Calculated properties

[r²SCAN] PbCdO3 [Pnma, no. 62]: effective mass of electrons = 0.13 m0
[r²SCAN+rVV10] RbTaS3 [P2_1/m, no. 11]: effective mass of electrons = 0.54 m0
[r²SCAN+U] BaCa2VF8 [P2/m, no. 10]: effective mass of electrons = 0.59 m0
[r²SCAN] Tl2U3O8(IO3)4 [P-1, no. 2]: effective mass of electrons = 35.00 m0
[r²SCAN+U] Na3SmMn3O3(AsO4)3 [P6_3/m, no. 176]: effective mass of electrons = 2.80 m0
[r²SCAN] Hg2OsF8 [P-1, no. 2]: effective mass of electrons = 1.00 m0
[r²SCAN] NdPS [Pnma]: effective mass of electrons = 0.33 m0
[r²SCAN+U] Sr6NiRu2O12 [C2/m]: effective mass of electrons = 38.00 m0
[r²SCAN+rVV10] silver tetrabromoaluminate (AgAlBr4) [P-42c, no. 112]: effective mass of electrons = 0.35 m0
[r²SCAN+rVV10] Ce2H2BrCl3 [P3m1, no. 156]: effective mass of electrons = 30.00 m0
[r²SCAN+rVV10] Li2BaGeTe3S [Cm]: effective mass of electrons = 0.36 m0
[r²SCAN+rVV10] C3H9ClN2O2 [P21]: effective mass of electrons = 4.30 m0
[r²SCAN] K2Te4O9 [P21/c]: effective mass of electrons = 1.80 m0
[r²SCAN+U] Sr6AlMo3O14 [C2]: effective mass of electrons = 1.50 m0
[r²SCAN+rVV10] zirconium tungstate (ZrW2O8) [C2/m, no. 12]: effective mass of electrons = 1.10 m0
[r²SCAN+rVV10] matlockite-type calcium hydride bromide: effective mass of electrons = 0.75 m0
[r²SCAN] CaTiSb(PO4)3 [R3c, no. 161]: effective mass of electrons = 21.00 m0
[r²SCAN] rubidium hexafluorogermanate (Rb2GeF6) [P-3m1, no. 164]: effective mass of electrons = 0.62 m0
[r²SCAN+rVV10] RbKEu2As2 [P4mm, no. 99]: effective mass of electrons = 0.80 m0
[r²SCAN] NaCu(CO3)2 [R-3, no. 148]: effective mass of electrons = 12.00 m0
[r²SCAN+rVV10] SrZnBr4 [I4_1/a, no. 88]: effective mass of electrons = 0.35 m0
[r²SCAN+rVV10] C12H18BrNO3 [P2_1, no. 4]: effective mass of electrons = 5.40 m0
[r²SCAN+U] Ti6CCl12 [P1, no. 1]: effective mass of electrons = 17.00 m0
[r²SCAN+rVV10] Bi2AuF12 [P-1, no. 2]: effective mass of electrons = 0.99 m0